First-principles data

elementary step N2H4* → NH2NH* + H* on PF3-covered Ru(0001) with 2.9 preadsorbed PF3 per nm², lateral cell area: 1.02 nm² by harmonic transition-state theory on optB88-vdW//rev-vdW-DF2 (remark: the same calculation in rev-vdW-DF2 missed its lab check on clean surfaces' barriers; any barrier to entering the layer is left out) => base-10 logarithm of the reaction probability per incident gas molecule at 300 °C, if not blocked by the layer 0.0